DFT results

PET-OMAD-S (machine-learned potential) gives AgSrP (P6₃/mmc) an incompressibility of 60 GPa.

r2SCAN+D3(BJ) gives NbTiCAs (P4/mmm) an incompressibility of 194 GPa.